DFT results

| Crystal | Symmetry | Case | Theory | Quadrupole splitting (Au) [mm/s] |
|---|---|---|---|---|
| ZrPtAuZn | F-43m | recoil-free γ-ray resonance absorption by gold-197 | r²SCAN | 0.00 |
| SrCaAuAs | F-43m | 197Au Mössbauer spectrum | r2SCAN+rVV10 | 0.00 |